{"formula": "monoclinic ZrO2", "sg": "P21/c", "case": "N-Ti pair (N_{O}–Ti_{Zr}), charge 0, spin 1/2, on the O site with 3 Zr at a mean 2.09 Å, about C1 symmetry, nucleus: Zr with 6 O at 2.05 to 2.25 Å and 1 N at 2.18 Å, 2.18 Å from the atom with the most spin", "xc": "r2SCAN on HSE06 geometries", "remark": "hardly checked against measurements for such a metal; this charge is never the stable one; the isotropic part lacks core polarization; in a test radical the isotropic part was over 25% off the all-electron value", "axial ⁹¹Zr hyperfine coupling b (A∥ = a + 2b) [MHz]": -1.31}
{"formula": "HfZrO4", "sg": "Pc", "case": "W on Hf's site, polar orthorhombic phase, Hf and Zr in alternate (001) planes, charge -1, spin 3/2, about C1 symmetry, nucleus: Zr with 7 O at 2.05 to 2.24 Å, 3.41 Å from the atom with the most spin", "xc": "HSE06 hybrid DFT", "remark": "hardly checked against measurements for such a metal; the isotropic part lacks core polarization", "axial ⁹¹Zr hyperfine coupling b (A∥ = a + 2b) [MHz]": 0.27}